{"compound": "Na2Ga2GeS6", "space_group": "Fdd2", "method": "AMSET without the carriers' screening of phonons (r2SCAN's bands fitted to HSE06's, with spin-orbit coupling)", "AMSET electron drift mobility at T = 600 K [cm²/(V s)]": 8, "AMSET power factor at 600 K and optimal electron doping [μW/(cm K²)]": 1.1, "n-type Seebeck coefficient S (10¹⁹ cm⁻³, 600 K, AMSET) [μV K⁻¹]": -282, "zT_max (n-type, 600 K, assumed κ_lat)": 0.07, "AMSET electron mobility along the second-best axis at 600 K [cm²/(V s)]": 9, "intrinsic electron–polar-phonon scattering rate at 600 K [per ps]": 285.7}
{"compound": "CaMgS2", "space_group": "R-3m", "method": "AMSET without the carriers' screening of phonons (r2SCAN's bands fitted to HSE06's, with spin-orbit coupling)", "AMSET electron drift mobility at T = 600 K [cm²/(V s)]": 15, "AMSET power factor at 600 K and optimal electron doping [μW/(cm K²)]": 8.2, "n-type Seebeck coefficient S (10¹⁹ cm⁻³, 600 K, AMSET) [μV K⁻¹]": -372, "zT_max (n-type, 600 K, assumed κ_lat)": 0.35, "AMSET electron mobility along the second-best axis at 600 K [cm²/(V s)]": 15, "intrinsic electron–polar-phonon scattering rate at 600 K [per ps]": 258.5}
{"compound": "K3As", "space_group": "P63/mmc", "method": "AMSET without the carriers' screening of phonons (r2SCAN's bands fitted to HSE06's, with spin-orbit coupling)", "AMSET electron drift mobility at T = 600 K [cm²/(V s)]": 49, "AMSET power factor at 600 K and optimal electron doping [μW/(cm K²)]": 2.6, "n-type Seebeck coefficient S (10¹⁹ cm⁻³, 600 K, AMSET) [μV K⁻¹]": -186, "zT_max (n-type, 600 K, assumed κ_lat)": 0.14, "AMSET electron mobility along the second-best axis at 600 K [cm²/(V s)]": 44, "intrinsic electron–polar-phonon scattering rate at 600 K [per ps]": 178.2}
{"compound": "half-Heusler RhScTe", "method": "AMSET without the carriers' screening of phonons (r2SCAN's bands fitted to HSE06's, with spin-orbit coupling)", "AMSET electron drift mobility at T = 600 K [cm²/(V s)]": 56, "AMSET power factor at 600 K and optimal electron doping [μW/(cm K²)]": 63.9, "n-type Seebeck coefficient S (10¹⁹ cm⁻³, 600 K, AMSET) [μV K⁻¹]": -462, "zT_max (n-type, 600 K, assumed κ_lat)": 1.68, "AMSET electron mobility along the second-best axis at 600 K [cm²/(V s)]": 56, "intrinsic electron–polar-phonon scattering rate at 600 K [per ps]": 52.0}
{"compound": "ZnNa2S2", "space_group": "Ibam, no. 72", "method": "AMSET without the carriers' screening of phonons (r2SCAN's bands fitted to HSE06's, with spin-orbit coupling)", "AMSET electron drift mobility at T = 600 K [cm²/(V s)]": 20, "AMSET power factor at 600 K and optimal electron doping [μW/(cm K²)]": 1.8, "n-type Seebeck coefficient S (10¹⁹ cm⁻³, 600 K, AMSET) [μV K⁻¹]": -222, "zT_max (n-type, 600 K, assumed κ_lat)": 0.09, "AMSET electron mobility along the second-best axis at 600 K [cm²/(V s)]": 20, "intrinsic electron–polar-phonon scattering rate at 600 K [per ps]": 313.7}
{"compound": "Zn5Rb2As4", "space_group": "Cmcm, no. 63", "method": "AMSET without the carriers' screening of phonons (r2SCAN's bands fitted to HSE06's, with spin-orbit coupling)", "AMSET electron drift mobility at T = 600 K [cm²/(V s)]": 113, "AMSET power factor at 600 K and optimal electron doping [μW/(cm K²)]": 10.1, "n-type Seebeck coefficient S (10¹⁹ cm⁻³, 600 K, AMSET) [μV K⁻¹]": -234, "zT_max (n-type, 600 K, assumed κ_lat)": 0.44, "AMSET electron mobility along the second-best axis at 600 K [cm²/(V s)]": 121, "intrinsic electron–polar-phonon scattering rate at 600 K [per ps]": 70.1}
{"compound": "CdAg2SiTeS3", "space_group": "Cm, no. 8", "method": "AMSET without the carriers' screening of phonons (r2SCAN's bands fitted to HSE06's, with spin-orbit coupling)", "AMSET electron drift mobility at T = 600 K [cm²/(V s)]": 75, "AMSET power factor at 600 K and optimal electron doping [μW/(cm K²)]": 4.1, "n-type Seebeck coefficient S (10¹⁹ cm⁻³, 600 K, AMSET) [μV K⁻¹]": -198, "zT_max (n-type, 600 K, assumed κ_lat)": 0.21, "AMSET electron mobility along the second-best axis at 600 K [cm²/(V s)]": 73, "intrinsic electron–polar-phonon scattering rate at 600 K [per ps]": 98.2}
{"compound": "Ca4PBr5", "space_group": "C2/m, no. 12", "method": "AMSET without the carriers' screening of phonons (r2SCAN's bands fitted to HSE06's, with spin-orbit coupling)", "AMSET electron drift mobility at T = 600 K [cm²/(V s)]": 6, "AMSET power factor at 600 K and optimal electron doping [μW/(cm K²)]": 4.4, "n-type Seebeck coefficient S (10¹⁹ cm⁻³, 600 K, AMSET) [μV K⁻¹]": -402, "zT_max (n-type, 600 K, assumed κ_lat)": 0.22, "AMSET electron mobility along the second-best axis at 600 K [cm²/(V s)]": 7, "intrinsic electron–polar-phonon scattering rate at 600 K [per ps]": 477.5}
{"compound": "ZnIn2Se4", "space_group": "I-4", "method": "AMSET without the carriers' screening of phonons (r2SCAN's bands fitted to HSE06's, with spin-orbit coupling)", "AMSET electron drift mobility at T = 600 K [cm²/(V s)]": 114, "AMSET power factor at 600 K and optimal electron doping [μW/(cm K²)]": 4.2, "n-type Seebeck coefficient S (10¹⁹ cm⁻³, 600 K, AMSET) [μV K⁻¹]": -170, "zT_max (n-type, 600 K, assumed κ_lat)": 0.21, "AMSET electron mobility along the second-best axis at 600 K [cm²/(V s)]": 119, "intrinsic electron–polar-phonon scattering rate at 600 K [per ps]": 84.2}
{"compound": "BiAlCdTe", "space_group": "R3m, no. 160", "method": "AMSET without the carriers' screening of phonons (r2SCAN's bands fitted to HSE06's, with spin-orbit coupling)", "AMSET electron drift mobility at T = 600 K [cm²/(V s)]": 3404, "n-type Seebeck coefficient S (10¹⁹ cm⁻³, 600 K, AMSET) [μV K⁻¹]": -64, "AMSET electron mobility along the second-best axis at 600 K [cm²/(V s)]": 4306, "intrinsic electron–polar-phonon scattering rate at 600 K [per ps]": 12.6, "relative contribution of polar optical phonons to electron scattering in the pure crystal at 600 K [%]": 92, "σ (AMSET, ne = 10¹⁹ cm⁻³, T = 600 K) [S/cm]": 1180}
{"compound": "wurtzite CdSe", "space_group": "P63mc, no. 186", "method": "AMSET without the carriers' screening of phonons (r2SCAN's bands fitted to HSE06's, with spin-orbit coupling)", "AMSET electron drift mobility at T = 600 K [cm²/(V s)]": 162, "AMSET power factor at 600 K and optimal electron doping [μW/(cm K²)]": 3.8, "n-type Seebeck coefficient S (10¹⁹ cm⁻³, 600 K, AMSET) [μV K⁻¹]": -141, "zT_max (n-type, 600 K, assumed κ_lat)": 0.19, "AMSET electron mobility along the second-best axis at 600 K [cm²/(V s)]": 158, "intrinsic electron–polar-phonon scattering rate at 600 K [per ps]": 80.0}
{"compound": "ZrHf2N4", "space_group": "Cmcm, no. 63", "method": "AMSET without the carriers' screening of phonons (r2SCAN's bands fitted to HSE06's, with spin-orbit coupling)", "AMSET electron drift mobility at T = 600 K [cm²/(V s)]": 29, "AMSET power factor at 600 K and optimal electron doping [μW/(cm K²)]": 6.9, "n-type Seebeck coefficient S (10¹⁹ cm⁻³, 600 K, AMSET) [μV K⁻¹]": -302, "zT_max (n-type, 600 K, assumed κ_lat)": 0.31, "AMSET electron mobility along the second-best axis at 600 K [cm²/(V s)]": 23, "intrinsic electron–polar-phonon scattering rate at 600 K [per ps]": 114.0}